r²SCAN run on Al (Fm-3m), Mo-H pair (Mo on Al's site and interstitial H), 108-site supercell, 3.40 Å apart, sharing 2 host neighbours, H beside 4 Al finished: shortest hydrogen-aluminum distance = 1.81 Å